1. LaTiF7 [No. 14]: r2SCAN density of states effective mass for electrons 25 m_e, effective conduction band density of states (300 K) 3.2e+21 cm^-3, energy offset of the second conduction band from the first 0.00 eV, hole mass 15 m_e, hole density-of-states effective mass 14 m_e, valence band effective density of states Nv at room temperature 1.4e+21 cm^-3
2. KPb2PuBr8 [No. 10]: r2SCAN+rVV10 total magnetic moment per atom 0.42 μB per atom
3. Pt2CuSn [No. 123]: r2SCAN nearest-neighbour bond length d(Pt–Cu) 2.79 angstrom, nearest-neighbour bond length d(Pt–Sn) 2.79 angstrom
4. SrBr2·6H2O [No. 150]: r2SCAN+rVV10 elastic stiffness C11 41.1 GPa, elastic stiffness C12 25.4 GPa, elastic stiffness C13 13.1 GPa, elastic stiffness C33 32.5 GPa, elastic stiffness C44 10.4 GPa, elastic stiffness C14 -0.8 GPa